Simulation summary

* polar Pca2_1 Hf0.5Zr0.5O2(111) slab between the (0001) faces of two ruthenium electrodes shorted together, 6 cation planes thick, ordered alloy, hcp Ru strained to fit the film, abrupt single-domain model, polarization counted from cubic fluorite, with 1/2 F added for each outermost cation at its top interface, polarized away from the top interface, at the interface that the polarization points away from: r2SCAN+rVV10 (remark: not checked against measurements) areal density of contacts from the film's Hf to the electrode's Ru 4.4 per nm², shortest length of contacts from the film's Hf to the electrode's Ru 3.68 Å, mean length of contacts from the film's Hf to the electrode's Ru 3.69 Å